tetragonal Zr2Pd2InP in I-42d, No. 122 by r²SCAN => median energy of optical excitations 2.684 eV